Simulation summary

When W₂Pt₂AlCu (space group P2₁/m, No. 11) (-3% (001) biaxial strain) is calculated with DFT-PBEsol, the DOS within ~0.4 eV of EF is 0.455 states/eV per atom, the strain-induced change in total energy is 33.46 meV per atom and the average in-plane stress (tensile positive) is -13.13 GPa.